{"compound": "the reaction CF3CO* → CF3* + CO* on Rh(111) precovered with 4.0 CO per nm²", "system": "1.01 nm² cell", "method": "harmonic transition-state theory on rev-vdW-DF2", "remark": "this method missed its lab check on clean surfaces' barriers", "lg(k_fwd/s⁻¹) at 200 °C": -1.1, "lg(k_fwd/s⁻¹) at 300 °C": 1.4, "lg(k_fwd/s⁻¹) at 400 °C": 3.2, "log10 of the reverse reaction rate per site in s⁻¹ at unit coverages and 300 °C": -6.5}
{"compound": "the reaction Ti(HI)NI3* → TiNI3* + HI* on N/Ti-terminated TiN(100)", "method": "harmonic transition-state theory on RPBE//rev-vdW-DF2", "remark": "no saddle was found on the path", "lg(k_fwd/s⁻¹) at 200 °C": 13.0, "lg(k_fwd/s⁻¹) at 300 °C": 13.1, "lg(k_fwd/s⁻¹) at 400 °C": 13.1, "log10 of the reverse reaction rate per site in s⁻¹ at unit coverages and 300 °C": 13.0}
{"compound": "*SiFN(CH3)2 → *N(CH3)2 + *SiF on the Si-terminated (111) facet of C54-TiSi2", "method": "harmonic transition-state theory on optB88-vdW//rev-vdW-DF2", "remark": "the same calculation in rev-vdW-DF2 missed its lab check on barriers", "lg(k_fwd/s⁻¹) at 200 °C": 6.7, "lg(k_fwd/s⁻¹) at 300 °C": 7.8, "lg(k_fwd/s⁻¹) at 400 °C": 8.5}
{"compound": "Al(N(CH3)2)2I(ad) → Al(N(CH3)2)2(ad) + I(ad) on Al3Ta(110) (Al-terminated)", "method": "harmonic transition-state theory on optB88-vdW//rev-vdW-DF2", "remark": "the same calculation in rev-vdW-DF2 missed its lab check on barriers", "lg(k_fwd/s⁻¹) at 200 °C": 8.2, "lg(k_fwd/s⁻¹) at 300 °C": 9.0, "lg(k_fwd/s⁻¹) at 400 °C": 9.6, "log10 of the reverse reaction rate per site in s⁻¹ at unit coverages and 300 °C": 12.2, "log10 of the probability of reaction per surface impingement from the gas at 300 °C": 0.0}
{"compound": "the reaction CHC* → CH* + C* on Ni/Si-terminated NiSi(111)", "method": "harmonic transition-state theory on optB88-vdW//rev-vdW-DF2", "remark": "the same calculation in rev-vdW-DF2 missed its lab check on barriers; the saddle has no imaginary mode on a rigid slab; the surface itself rearranges; the barrier may be too low, as DFT didn't follow the whole path", "lg(k_fwd/s⁻¹) at 200 °C": -3.2, "lg(k_fwd/s⁻¹) at 300 °C": -0.4, "lg(k_fwd/s⁻¹) at 400 °C": 1.7}
{"compound": "the reaction CCCCC* → CCC* + C2* on Al/Co-terminated CoAl(110)", "method": "harmonic transition-state theory on r2SCAN+rVV10//rev-vdW-DF2", "remark": "the same calculation in rev-vdW-DF2 missed its lab check on barriers; the energy of spin polarization is rev-vdW-DF2's; the slab's lower magnetic state isn't used", "lg(k_fwd/s⁻¹) at 200 °C": -1.1, "lg(k_fwd/s⁻¹) at 300 °C": 1.3, "lg(k_fwd/s⁻¹) at 400 °C": 3.1}
{"compound": "the reaction CH2C(O)CHCO* → CH2C(CH)O* + CO* on Ru(0001)", "method": "harmonic transition-state theory on RPBE//rev-vdW-DF2", "lg(k_fwd/s⁻¹) at 200 °C": 6.4, "lg(k_fwd/s⁻¹) at 300 °C": 7.7, "lg(k_fwd/s⁻¹) at 400 °C": 8.7, "log10 of the reverse reaction rate per site in s⁻¹ at unit coverages and 300 °C": 2.4}
{"compound": "CH3N(C)CH2CH2N(ads) → CH3NCH2CH2N(ads) + C(ads) on mixed-terminated (Al/Ni) NiAl(110)", "method": "harmonic transition-state theory on RPBE//rev-vdW-DF2", "lg(k_fwd/s⁻¹) at 200 °C": -0.6, "lg(k_fwd/s⁻¹) at 300 °C": 1.7, "lg(k_fwd/s⁻¹) at 400 °C": 3.3, "log10 of the reverse reaction rate per site in s⁻¹ at unit coverages and 300 °C": 4.9}
{"compound": "reaction H2* → 2 H* on Ir(111) precovered with 2.5 (MeCp) per nm²", "system": "1.61 nm² cell", "method": "harmonic transition-state theory on r2SCAN+rVV10//rev-vdW-DF2", "remark": "the same calculation in rev-vdW-DF2 missed its lab check on clean surfaces' barriers; the saddle is mainly another motion than the bond's breaking", "lg(k_fwd/s⁻¹) at 200 °C": 8.1, "lg(k_fwd/s⁻¹) at 300 °C": 8.5, "lg(k_fwd/s⁻¹) at 400 °C": 8.8, "log10 of the reverse reaction rate per site in s⁻¹ at unit coverages and 300 °C": 2.2, "log10 of the unblocked reaction probability per gas-surface encounter at 300 °C (no blocking by the layer)": -3.3}
{"compound": "surface reaction CH2_ads → CH_ads + H_ads on single-crystal Cu(111)", "method": "harmonic transition-state theory on optB88-vdW//rev-vdW-DF2", "remark": "the same calculation in rev-vdW-DF2 missed its lab check on barriers", "lg(k_fwd/s⁻¹) at 200 °C": 2.9, "lg(k_fwd/s⁻¹) at 300 °C": 4.6, "lg(k_fwd/s⁻¹) at 400 °C": 5.8, "log10 of the reverse reaction rate per site in s⁻¹ at unit coverages and 300 °C": 8.4}
{"compound": "surface reaction RhH(PF3)2* + H* ⟶ Rh(PF3)2* + H2* on the Al/Rh-terminated RhAl(110) slab", "method": "harmonic transition-state theory on rev-vdW-DF2", "remark": "this method missed its lab check on barriers; a much lower path may exist; only an estimate, as no saddle converged", "log10 k_fwd (s⁻¹ per site, unit coverages) at 200 °C": -5.3, "log10 k_fwd (s⁻¹ per site, unit coverages) at 300 °C": -2.3, "log10 k_fwd (s⁻¹ per site, unit coverages) at 400 °C": -0.1, "log10 of the reverse reaction rate per site in s⁻¹ at unit coverages and 300 °C": -0.4}
{"compound": "surface reaction PF2O_ads → PFO_ads + F_ads on single-crystal Mo(110)", "method": "harmonic transition-state theory on RPBE//rev-vdW-DF2", "lg(k_fwd/s⁻¹) at 200 °C": 7.8, "lg(k_fwd/s⁻¹) at 300 °C": 8.7, "lg(k_fwd/s⁻¹) at 400 °C": 9.4, "log10 of the reverse reaction rate per site in s⁻¹ at unit coverages and 300 °C": 4.0}
{"compound": "the reaction WCl6* → WCl5* + Cl* on Si-terminated tetragonal WSi2(112)", "method": "harmonic transition-state theory on r2SCAN+rVV10//rev-vdW-DF2", "remark": "the same calculation in rev-vdW-DF2 missed its lab check on barriers; the barrier may be too low, as DFT didn't follow the whole path", "lg(k_fwd/s⁻¹) at 200 °C": 12.4, "lg(k_fwd/s⁻¹) at 300 °C": 12.4, "lg(k_fwd/s⁻¹) at 400 °C": 12.4, "log10 of the reverse reaction rate per site in s⁻¹ at unit coverages and 300 °C": -1.4, "log10 of the probability of reaction per surface impingement from the gas at 300 °C": 0.0}
{"compound": "*CH2NH2 → *CH2NH + *H on t-MoSi2(112) (tetragonal phase, Si-terminated)", "method": "harmonic transition-state theory on r2SCAN+rVV10//rev-vdW-DF2", "remark": "the same calculation in rev-vdW-DF2 missed its lab check on barriers; the surface itself rearranges", "lg(k_fwd/s⁻¹) at 200 °C": 3.3, "lg(k_fwd/s⁻¹) at 300 °C": 5.0, "lg(k_fwd/s⁻¹) at 400 °C": 6.1, "log10 of the reverse reaction rate per site in s⁻¹ at unit coverages and 300 °C": 1.0}
{"compound": "reaction AlCl* + H* → Al* + HCl* on Al-terminated γ-TiAl(110)", "method": "harmonic transition-state theory on rev-vdW-DF2", "remark": "this method missed its lab check on barriers", "log10 k_fwd (s⁻¹ per site, unit coverages) at 200 °C": -14.0, "log10 k_fwd (s⁻¹ per site, unit coverages) at 300 °C": -9.2, "log10 k_fwd (s⁻¹ per site, unit coverages) at 400 °C": -5.8, "log10 of the reverse reaction rate per site in s⁻¹ at unit coverages and 300 °C": 11.2}
{"compound": "surface reaction CNH(ads) → NH(ads) + C(ads) on Ni-terminated δ-Ni2Si(100) (indexed with b < a < c)", "method": "harmonic transition-state theory on RPBE//rev-vdW-DF2", "lg(k_fwd/s⁻¹) at 200 °C": -8.2, "lg(k_fwd/s⁻¹) at 300 °C": -4.5, "lg(k_fwd/s⁻¹) at 400 °C": -1.9, "log10 of the reverse reaction rate per site in s⁻¹ at unit coverages and 300 °C": 4.1}